{"compound": "hydroxylated (101) face of α-cristobalite SiO2 with 4.9 OH nm⁻² present as single silanols", "system": "band of the torsion of OH bonded to Si (one mode per cell) at the reacting site before the step O-HfBr3* + H2S → O-HfBr2(SH)* + HBr (earlier: HfBr4 binds at O-H and loses Br as HBr), cell area 1.6 nm²", "method": "r2SCAN+rVV10", "remark": "not checked against measurements", "I_IR per cell (E ⊥ surface) [km/mol]": 0.7}